{"compound": "NiGaF6", "space_group": "R-3", "method": "PBEsol+U", "total magnetic moment per atom [μ_B/atom]": 0.38}
{"compound": "monoclinic Li₂CrOBr₅", "space_group": "Cm, No. 8", "method": "PBEsol+SOC", "total magnetic moment per atom [μ_B/atom]": 0.11}
{"compound": "tetragonal NbNi", "space_group": "P4/mmm, No. 123", "system": "at the lattice parameters of VNi", "method": "PBEsol", "total magnetic moment per atom [μ_B/atom]": 0.00}
{"compound": "CuGeF6", "space_group": "P-1", "system": "-0.5% biaxial strain in the (001) plane", "method": "r2SCAN+rVV10", "total magnetic moment per atom [μ_B/atom]": 0.12}
{"compound": "NiPtF6", "space_group": "R-3", "system": "-1.5% biaxial strain in the (10-10) plane", "method": "r2SCAN", "total magnetic moment per atom [μ_B/atom]": 0.25, "expt.": "unstrained NiPtF6 (LiSbF6 type, R-3): saturation moment per atom = 0.136 μB (4.2 K, magnetization vs 1/H)"}
{"compound": "orthorhombic Ni₆FeSb", "space_group": "Cmmm, No. 65", "method": "PBEsol", "total magnetic moment per atom [μ_B/atom]": 0.50}
{"compound": "magnetite (Fe3O4)", "space_group": "Fd-3m", "system": "at 5 GPa", "method": "r2SCAN", "remark": "doubtful: the run may have ended in a false, metastable or unconverged electronic or spin state", "total magnetic moment per atom [μ_B/atom]": 2.00, "expt.": "Fe3O4 (inverse spinel, Fd-3m) at ambient pressure: saturation moment per atom = 0.586 μB (low temperature)"}
{"compound": "cubic CoIr₇", "space_group": "Fm-3m, No. 225", "method": "LDA", "total magnetic moment per atom [μ_B/atom]": 0.00}
{"compound": "orthorhombic VWO₅", "space_group": "Amm2, No. 38", "system": "at the lattice parameters of RuWO₅", "method": "HSE06", "total magnetic moment per atom [μ_B/atom]": 0.14}
{"compound": "rhombohedral YCo₂Zn", "space_group": "R3m, No. 160", "method": "PBEsol+SOC", "total magnetic moment per atom [μ_B/atom]": 0.53}
{"compound": "trigonal CoBi₂O₆", "space_group": "P-31m, No. 162", "system": "under uniaxial strain of +2.4% in the [0001] direction, other dimensions fixed", "method": "LDA+U", "total magnetic moment per atom [μ_B/atom]": 0.34}
{"compound": "cubic W₃Co", "space_group": "Pm-3n, No. 223", "method": "PBEsol+SOC", "total magnetic moment per atom [μ_B/atom]": 0.30}